When GeTi3O8 (Pmmm) is calculated with PW91, the CBM effective mass is 0.53 mₑ. We ran rev-vdW-DF2 on AlB4N3As2 (Cm) (remark: doubtful) and found that its CBM effective mass is 0.60 mₑ. We ran LDA on PtBrCl (Cc) (+1% biaxial strain in the (010) plane) and found that its CBM effective mass is 0.58 mₑ. When Zn2As2O7 (C2/m) is calculated with PBE+D3(BJ), the CBM effective mass is 0.27 mₑ.